First-principles data

crystal & symmetry & case & functional & remark & E$_f$ [eV] \\
\hline
Fr$_2$NiCl$_6$ & Fm$\bar{3}$m, #225 & neutral chlorine-on-nickel antisite (ClNi), 36-atom cell, from the pure elements & GGA-PBEsol & - & 4.59 \\
TiTaC & P3m1, #156 & neutral titanium-on-tantalum antisite (TiTa), 27-atom cell, from the pure elements & PET-MAD-S 1.6 (machine-learned potential) & - & -0.10 \\
Ti$_8$ZnSb$_2$ & P$\bar{1}$, #2 & neutral zinc-on-titanium antisite (ZnTi) (site 1 of 4), 33-atom cell, from the pure elements & optB88-vdW & doubtful: it includes the strain energy of another functional's geometry & 0.17 \\
ZrIrIn$_5$ & P4/mmm, #123 & neutral vacant indium site (VIn) (12-fold site), 28-atom cell, from the pure elements & GGA-PBEsol & - & 0.40 \\
V$_4$AlSe$_8$ & F$\bar{4}$3m, #216 & neutral selenium self-interstitial ($\mathrm{Se_{i}}$), 26-atom cell, from the pure elements & PET-OMat-S (machine-learned potential) & - & 2.08 \\
ScZr3Sn2 & P-4m2 & neutral Sn vacancy, 24-atom cell, from the pure elements & SevenNet-l3i5 (machine-learned potential) & - & 3.37 \\
Cd$_5$Hg$_2$Se$_7$ & P1, #1 & neutral mercury self-interstitial ($\mathrm{Hg_{i}}$), 28-atom cell, from the pure elements & SCAN+rVV10 & doubtful: it includes the strain energy of another functional's geometry & 1.89 \\
BaPdCu$_5$P$_2$ & P4/mmm, #123 & neutral phosphorus-on-palladium antisite (PPd), 36-atom cell, from the pure elements & GGA-PBEsol & - & -0.46 \\
Sc$_3$ZnO & P6$_3$/m, #176 & neutral interstitial nitrogen ($\mathrm{N_{i}}$), 30-atom cell, from the pure elements & HSE06 & doubtful: it includes the strain energy of another functional's geometry & -2.35 \\
NaAg$_2$SbBr$_6$ & R3, #146 & neutral interstitial copper ($\mathrm{Cu_{i}}$), 30-atom cell, from the pure elements & PBEsol+D3(BJ) & doubtful: it includes the strain energy of another functional's geometry & 1.90 \\
MgAg2TiSe4 & I-4 & neutral Ti-on-Mg antisite, 32-atom cell, from the pure elements & GGA-PBEsol & - & 1.27 \\
Sn2Si4C3Ge3 & Pm & neutral Si vacancy (site 3 of 4), 24-atom cell, from the pure elements & AM05 & doubtful: it includes the strain energy of another functional's geometry & 0.04 \\
ScPdGa$_5$ & P4/mmm, #123 & neutral scandium-on-palladium antisite (ScPd), 28-atom cell, from the pure elements & r²SCAN & - & 2.07 \\
ordered Hf$_{0.5}$Ti$_{0.5}$N & P6$_3$/mmc, #194 & neutral vacant titanium site (VTi), 32-atom cell, from the pure elements & HSE06 & doubtful: it includes the strain energy of another functional's geometry & 3.80 \\
ordered Hf$_{0.75}$Zr$_{0.25}$S$_{0.5}$Se$_{1.5}$ & P3m1, #156 & neutral selenium-on-sulfur antisite (SeS) (site 2 of 2), 36-atom cell, from the pure elements & vdW-DF3-opt2 & doubtful: it includes the strain energy of another functional's geometry & 0.57 \\
RbLaS2 & #166 & neutral V_Rb, 28-atom supercell, elemental reference states & HSE06 & doubtful: it includes the strain energy of another functional's geometry & 4.15 \\
Zr$_4$ZnN$_3$ & P6$_3$/mmc, #194 & neutral vacant zinc site (VZn), 48-atom cell, from the pure elements & HSE06 & doubtful: it includes the strain energy of another functional's geometry & 2.49 \\
Sc$_3$Rh$_2$PdGa$_3$ & P31m, #157 & neutral vacant gallium site (VGa), 27-atom cell, from the pure elements & HSE06 & doubtful: it includes the strain energy of another functional's geometry & 2.00 \\
NbIrNi4 & F-43m & neutral Ir-on-Nb antisite, 24-atom cell, from the pure elements & GGA-PBEsol & - & 2.61 \\
Pt2GeSi & Pmc21 & neutral Pt vacancy (site 1 of 4), 32-atom cell, from the pure elements & GGA-PBEsol & - & 1.40 \\
La$_2$Pt$_3$NiAl$_4$ & P$\bar{4}$m2, #115 & neutral vacant platinum site (VPt) (5-fold site), 30-atom cell, from the pure elements & GGA-PBEsol & - & 3.22 \\
ordered BiSbSe$_{1.5}$Te$_{1.5}$ & C2/m, #12 & neutral vacant tellurium site (VTe) (6-fold site), 30-atom cell, from the pure elements & r²SCAN+rVV10 & doubtful: it includes the strain energy of another functional's geometry & 2.17 \\
TiCuAl & P-6m2 & neutral Al-on-Cu antisite, 36-atom cell, from the pure elements & HSE06 & doubtful: it includes the strain energy of another functional's geometry & -0.60 \\
Pd$_3$Ni$_3$Sn$_2$ & Pmmm, #47 & neutral vacant palladium site (VPd) (next to 6 Ni, 2 Pd and 4 Sn), 32-atom cell, from the pure elements & r²SCAN+rVV10 & - & 1.60 \\
PdAg$_2$ & Pnma, #62 & neutral vacant silver site (VAg) (site 2 of 2), 36-atom cell, Pd-rich & HSE06 & doubtful: it includes the strain energy of another functional's geometry & 0.80 \\
Nb$_3$WS$_8$ & Cm, #8 & neutral interstitial boron ($\mathrm{B_{i}}$), 36-atom cell, from the pure elements & rVV10 & - & 0.33 \\
ordered GaP$_{0.375}$As$_{0.375}$Sb$_{0.25}$ & Amm2, #38 & neutral vacant arsenic site (VAs) (site 1 of 2), 32-atom cell, from the pure elements & MS1 & doubtful: it includes the strain energy of another functional's geometry & 2.79 \\
Al7P4Sb3 & R3 & neutral Al vacancy (site 1 of 3), 42-atom cell, from the pure elements & rVV10 & doubtful: it includes the strain energy of another functional's geometry & 4.16 \\
ordered ZnS$_{0.4}$Se$_{0.2}$Te$_{0.4}$ & R3m, #160 & neutral vacant sulfur site (VS) (site 2 of 2), 40-atom cell, from the pure elements & LDA & - & 3.98 \\
Zr3Co2In3 & P31m & neutral Co vacancy, 24-atom cell, from the pure elements & GAM & doubtful: it includes the strain energy of another functional's geometry & 1.57 \\
Ag5Ge2O6 & P-31m & neutral Ge-on-Ag antisite (10-fold site), 39-atom cell, from the pure elements & MACE-MPA-0 (machine-learned potential) & - & -0.79 \\
BaIr$_4$Ge$_6$ & I$\bar{4}$2m, #121 & neutral vacant iridium site (VIr), 33-atom cell, from the pure elements & MS1 & doubtful: it includes the strain energy of another functional's geometry & 2.18 \\